First-principles data

Within harmonic transition-state theory on rev-vdW-DF2, CH₃NCH₂* → CH₂NCH₂* + H* on Hf/N-terminated HfN(100) (remark: this method missed its lab check on barriers; the program warned about an electronic state) is found to have a log10 of the forward rate constant in s⁻¹ at 200 °C of 7.5, a log10 of the forward rate constant in s⁻¹ at 300 °C of 8.4, a log10 of the forward rate constant in s⁻¹ at 400 °C of 9.0, a log10 of the site-normalized backward rate constant in s⁻¹ at unit coverages, 300 °C of 10.4 and a log10 of the reactive uptake coefficient per gas-surface collision at T = 300 °C of 0.0. Within harmonic transition-state theory on r²SCAN+rVV10//rev-vdW-DF2, O₂* dissociation into 2 O* on the Ni/Si-terminated NiSi(111) surface (remark: the same calculation in rev-vdW-DF2 missed its lab check on barriers; it probably has a faster way to split) is found to have a log10 of the forward rate constant in s⁻¹ at 200 °C of 12.7, a log10 of the forward rate constant in s⁻¹ at 300 °C of 12.8, a log10 of the forward rate constant in s⁻¹ at 400 °C of 12.8, a log10 of the site-normalized backward rate constant in s⁻¹ at unit coverages, 300 °C of -27.1 and a log10 of the reactive uptake coefficient per gas-surface collision at T = 300 °C of 0.0.